Simulation summary

Li₄Ni₃Ti₃Nb₂O₁₆ (P1) was studied in r²SCAN+U, where its net moment equals 0.0 μB/atom.

NiRhTeO₆ (P4₂nm) was studied in r²SCAN+U, where its free path beyond which half of the heat is carried at 300 K by the Boltzmann equation in r2SCAN+U equals 89.9 nm and its share of the heat-carrying phonons' scattering that is by four-phonon collisions at 300 K by the Boltzmann equation in r2SCAN+U equals 3.0 %.